First-principles data

rhombohedral ScAlO3 (scandium aluminate) (No. 161), same cell size and shape as InAlO3; PBEsol; theoretical band gap: 4.58 eV
NaLiAsPN4 (I-4), +0.75% uniaxial strain along [001]; HSE06@PBE; theoretical smallest direct gap: 5.938 eV